Computed values

Within HSE06+D3(BJ), monoclinic ordered BiPTe$_2$I$_{0.5}$Br$_{1.5}$ (Cm) is found to have a harmonic average of the effective mass of holes over crystal directions of 1.150 m0, a VRH shear modulus G of 12.85 GPa, a Young's modulus E in the Hill approximation of 32.97 GPa, a largest normal-mode wavenumber at the simulation cell's Brillouin-zone center of 319.6 cm^-1, a formation energy referenced to the Pm phases of BiPTe$_2$I$_2$ and BiPTe$_2$Br$_2$ of 2.318 meV/atom and a Poisson's ratio (Hill) of 0.283.
trigonal Ba$_3$Sc$_2$ZrO$_9$ (P$\bar{3}$m1) (+3% biaxial strain in the (11-20) plane) was studied in r2SCAN (remark: without LO-TO splitting), where its highest-frequency Γ mode without LO–TO splitting equals 676 cm^-1.